First-principles data

α-Al2O3, arsenic replacing aluminum (As_Al), charge 0 by r²SCAN (remark: such values missed their lab check, which had only other elements) => initial-state Al 2p binding-energy shift from the perfect crystal (one atom 2.8 Å from the defect's centre) 0.08 eV, initial-state Al 2p binding-energy shift from the perfect crystal (mean over 3 atoms 2.9 Å from the defect's centre) 0.04 eV, initial-state Al 2p binding-energy shift from the perfect crystal (mean over 2 atoms 3.2 Å from the defect's centre) -0.04 eV
AlN, defect pair of interstitial nitrogen and boron replacing aluminum (N_i–B_Al), charge +3 by r²SCAN (remark: such values missed their lab check, which had only other elements) => initial-state Al 2p binding-energy shift from the perfect crystal (one atom 3.1 Å from the defect's centre) 1.90 eV, initial-state Al 2p binding-energy shift from the perfect crystal (mean over 4 atoms 3.2 Å from the defect's centre, the 3rd highest in value of 3 sorts there) 1.37 eV, initial-state Al 2p binding-energy shift from the perfect crystal (one atom 3.2 Å from the defect's centre, the 2nd highest in value of 3 sorts there) 1.65 eV, initial-state Al 2p binding-energy shift from the perfect crystal (mean over 2 atoms 3.2 Å from the defect's centre, the highest in value of 3 sorts there) 2.09 eV, initial-state Al 2p binding-energy shift from the perfect crystal (one atom 3.3 Å from the defect's centre) 1.65 eV, initial-state Al 2p binding-energy shift from the perfect crystal (one atom 3.4 Å from the defect's centre) 1.42 eV